First-principles data

crystal; symmetry; case; functional; result; measured
triclinic NaMoRe2O6; P-1, triclinic; -; r²SCAN; "density ρ 8.45 g/cm³; energy relative to competing phases 184 meV per atom; cohesive energy per atom 5.54 eV/atom; DOS(EF) 0.14 per eV per atom"; -
trigonal Y2Mg3P4; P-3m1, trigonal; -; r²SCAN+rVV10; "density ρ 3.13 g/cm³; energy relative to competing phases 96 meV per atom; cohesive energy per atom 4.34 eV/atom"; -
monoclinic HfSnMoTe6; Pm, monoclinic; -; r²SCAN+rVV10; "density ρ 7.25 g/cm³; energy relative to competing phases 105 meV per atom; cohesive energy per atom 3.86 eV/atom; DOS(EF) 0.37 per eV per atom"; -
TcClF3; P-1; -; r²SCAN+rVV10; "density ρ 3.61 g/cm³; cohesive energy per atom 4.11 eV/atom"; -
V3C2; Fddd; -; r²SCAN; "density ρ 5.72 g/cm³; cohesive energy per atom 6.44 eV/atom; DOS(EF) 0.676 per eV per atom"; -
TiBN2; C2/c; -; r²SCAN; "density ρ 3.91 g/cm³; energy relative to competing phases 524 meV per atom; cohesive energy per atom 6.25 eV/atom; DOS(EF) 0.19 per eV per atom"; -
triclinic AlNb3O6; P1, triclinic; -; r²SCAN; "density ρ 5.52 g/cm³; energy relative to competing phases 104 meV per atom; cohesive energy per atom 6.66 eV/atom"; -
orthorhombic Mo5O12; Pbcn, orthorhombic; -; r²SCAN+U; "density ρ 3.63 g/cm³; energy relative to competing phases 4 meV per atom"; -
Cu2RhO2F; P-1; -; r²SCAN+U; "density ρ 6.53 g/cm³; energy relative to competing phases 34 meV per atom; DOS(EF) 0.04 per eV per atom"; -
orthorhombic LiHgPb2; Cmmm, orthorhombic; -; r²SCAN; "density ρ 10.44 g/cm³; energy relative to competing phases 7 meV per atom; cohesive energy per atom 2.10 eV/atom; DOS(EF) 0.32 per eV per atom"; -
triclinic Sn2NbTe6; P-1, triclinic; -; r²SCAN+rVV10; "density ρ 6.53 g/cm³; energy relative to competing phases 33 meV per atom; cohesive energy per atom 3.50 eV/atom; DOS(EF) 0.08 per eV per atom"; -
monoclinic ZrV2S5; C2/m, monoclinic; -; r²SCAN+rVV10; "density ρ 4.10 g/cm³; energy relative to competing phases 93 meV per atom; cohesive energy per atom 5.27 eV/atom; DOS(EF) 0.28 per eV per atom"; -
BaCo2GeO6; C2/m; -; r²SCAN+U; "density ρ 5.41 g/cm³; energy relative to competing phases -7 meV per atom"; -
monoclinic CaFeO2; C2/m, monoclinic; -; r²SCAN+U; "density ρ 4.47 g/cm³; energy relative to competing phases 46 meV per atom"; -
orthorhombic Co9B; Cmcm, orthorhombic; -; r²SCAN; "density ρ 8.67 g/cm³; energy relative to competing phases 42 meV per atom; cohesive energy per atom 4.90 eV/atom; DOS(EF) 0.79 per eV per atom"; -
cubic perovskite BaMoO3; Pm-3m, cubic; -; r²SCAN; "density ρ 7.01 g/cm³; energy relative to competing phases -24 meV per atom; cohesive energy per atom 5.88 eV/atom; DOS(EF) 0.31 per eV per atom"; density = 7.08 g/cm³ (cubic perovskite, theoretical density)
NiTiSiO5; Pnma; -; r²SCAN+U; density ρ 4.02 g/cm³; -
hexagonal ScB3O6; P63/mmc, hexagonal; -; r²SCAN+U; density ρ 2.10 g/cm³; -
trigonal Fe3CoGe2; P3m1, trigonal; -; r²SCAN+rVV10; "density ρ 8.57 g/cm³; energy relative to competing phases 97 meV per atom; cohesive energy per atom 4.68 eV/atom; DOS(EF) 0.41 per eV per atom"; -
CsCd4Fe5S12; P1; -; r²SCAN; "density ρ 3.92 g/cm³; energy relative to competing phases 64 meV per atom; cohesive energy per atom 3.58 eV/atom"; -
GeSe3S; Ama2; -; r²SCAN+rVV10; "density ρ 4.10 g/cm³; energy relative to competing phases 41 meV per atom; cohesive energy per atom 3.22 eV/atom"; -
Ba2PdMoTe4; P1; -; r²SCAN; "density ρ 6.12 g/cm³; energy relative to competing phases 73 meV per atom; cohesive energy per atom 4.02 eV/atom; DOS(EF) 0.18 per eV per atom"; -
monoclinic Ga2O; P21/c, monoclinic; -; r²SCAN; "density ρ 5.42 g/cm³; energy relative to competing phases 52 meV per atom; cohesive energy per atom 3.97 eV/atom; DOS(EF) 0.11 per eV per atom"; Ga2O (phase not stated): density = 4.77 g/cm³
triclinic Ti2VTeSe4; P1, triclinic; -; r²SCAN+rVV10; "density ρ 5.68 g/cm³; energy relative to competing phases 26 meV per atom; cohesive energy per atom 4.66 eV/atom; DOS(EF) 0.22 per eV per atom"; -
tetragonal CdBeO2; P-421m, tetragonal; -; r²SCAN; "density ρ 6.28 g/cm³; energy relative to competing phases 44 meV per atom; cohesive energy per atom 4.71 eV/atom; DOS(EF) 0.01 per eV per atom"; -
triclinic CuAuSeO4; P1, triclinic; -; r²SCAN+rVV10; "density ρ 7.31 g/cm³; energy relative to competing phases 56 meV per atom; cohesive energy per atom 3.73 eV/atom; DOS(EF) 0.05 per eV per atom"; -
LaZr3N5; Cm; -; r²SCAN; "density ρ 6.21 g/cm³; energy relative to competing phases 88 meV per atom; cohesive energy per atom 6.71 eV/atom"; -
orthorhombic Mn2NF; Cmcm, orthorhombic; -; r²SCAN; "density ρ 4.97 g/cm³; energy relative to competing phases 70 meV per atom; cohesive energy per atom 4.41 eV/atom; DOS(EF) 0.25 per eV per atom"; -
Ag2BiGeO5; P21/c; -; r²SCAN+rVV10; "density ρ 6.50 g/cm³; energy relative to competing phases 86 meV per atom; cohesive energy per atom 4.03 eV/atom"; -
triclinic AgAu2BiO; P1, triclinic; -; r²SCAN+rVV10; "density ρ 12.66 g/cm³; energy relative to competing phases 61 meV per atom; cohesive energy per atom 3.66 eV/atom; DOS(EF) 0.19 per eV per atom"; -
LaCo2AlO5; P3; -; r²SCAN+U; "density ρ 5.89 g/cm³; energy relative to competing phases 91 meV per atom"; -
tetragonal In2BiSe; P4mm, tetragonal; spin-unpolarized; r²SCAN+rVV10; "density ρ 7.75 g/cm³; cohesive energy per atom 2.92 eV/atom; DOS(EF) 0.36 per eV per atom"; -